{"compound": "BaGd2S4", "space_group": "Pnma", "method": "r2SCAN", "bulk modulus [GPa]": 60}
{"compound": "Ac5Ir2O12", "space_group": "C2/m, no. 12", "method": "r2SCAN", "bulk modulus [GPa]": 129}